At the a collision-limit estimate on ωB97M-V//PBE0-D3(BJ) level, the gas-phase reaction AlMe3(NMe3) → AlMe3 + NMe3 (remark: not checked against measurements) shows a log10 of an upper bound on the high-pressure rate constant in s⁻¹ (200 °C) of 6.2, a log10 of an upper bound on the high-pressure rate constant in s⁻¹ (300 °C) of 8.3 and a log10 of an upper bound on the high-pressure rate constant in s⁻¹ (400 °C) of 9.7.